Simulation summary

SOGGA run on monoclinic Sr3In8Sn3 [C2/m], neutral tin vacancy (10-fold site), 28 atoms per supercell, pure elements as reference (remark: doubtful: it includes the strain energy of another functional's geometry) finished: defect formation energy = 0.43 eV
DFT (PBEsol) run on monoclinic SnGe7Se3Te5 [Pm], neutral germanium vacancy (site 1 of 7), 32 atoms per supercell, pure elements as reference finished: defect formation energy = 0.24 eV
PET-MAD-S 1.6+D3(BJ) (machine-learned potential) run on cubic Si3As4 [P-43m], neutral antisite arsenic on the silicon sublattice, arsenic-rich, 28 atoms/cell finished: defect formation energy = 0.66 eV
DFT (r2SCAN) run on tetragonal MgLa2Y [P4mm], neutral lanthanum vacancy (next to 8 La and 4 Mg), 32 atoms per supercell, pure elements as reference finished: defect formation energy = 1.41 eV
rVV10 run on orthorhombic Ta2WVS8 [Imm2], neutral tantalum vacancy, 24 atoms per supercell, pure elements as reference finished: defect formation energy = 4.90 eV
TM run on tetragonal In7P2As2Sb3 [I-4m2], neutral arsenic self-interstitial, 28 atoms per supercell, pure elements as reference (remark: doubtful: it includes the strain energy of another functional's geometry) finished: defect formation energy = 1.73 eV
r2SCAN+SOC run on Ba4Sr5Ir [I4/mmm], neutral Sr interstitial, 30-atom cell, from the pure elements finished: defect formation energy = 1.47 eV
DFT (PBEsol) run on triclinic Mo2ZnO4 [P-1], neutral molybdenum vacancy (site 2 of 2), 42 atoms per supercell, pure elements as reference finished: defect formation energy = 1.02 eV